First-principles data

With DFT (PBEsol), we obtain for HfLi2Rb2Te4 (space group C2/m) (remark: doubtful) a mean electron mass of 0.27 electron masses.

With DFT (PBEsol), we obtain for silica (SiO2) (space group Cc) (sheared by +4.5% between the [010] and [001] axes) (remark: doubtful) a hole mass (harmonic mean over directions) of 2.236 m_e.

Calculations on CuMg2Sr (space group Cmcm) with r2SCAN meta-GGA yield a theoretical band gap of 0.00 eV.

Calculations on carbon diselenide (CSe2) (space group Pnma) with B3LYP yield a theoretical band gap of 3.57 eV.